Calculated properties

Task: estimate the DFT (LDA) result for substitutional P on the Se site in ordered InSe<sub>0.5</sub>S<sub>0.5</sub> (P-6m2) (25% P) (remark: doubtful).
Answer: total spin magnetic moment of the cell 0.000 Bohr magnetons and maximum site-projected spin moment 0.000 Bohr magnetons

Q: What does WC give for a neutral Zn vacancy (site 1 of 2) in ordered Mg<sub>0.375</sub>Cd<sub>0.375</sub>Zn<sub>0.25</sub>S (P-4) (32-atom cell)?
A: The total spin magnetic moment of the cell is 1.96 Bohr magnetons and the maximum site-projected spin moment is 0.422 Bohr magnetons.

Task: estimate the DFT-PBEsol result for a neutral Ga vacancy (next to 3 As and 1 P) in ordered GaP<sub>0.6</sub>As<sub>0.4</sub> (Imm2) (50-atom cell) (remark: doubtful).
Answer: total spin magnetic moment of the cell 0.500 Bohr magnetons and maximum site-projected spin moment 0.114 Bohr magnetons

Task: estimate the r2SCAN+rVV10 result for substitutional Fe on the Cu site in Cd1 Cu2 Sn1 Te4 (I-42m) (1 in 8).
Answer: total spin magnetic moment of the cell 3.074 Bohr magnetons and maximum site-projected spin moment 3.017 Bohr magnetons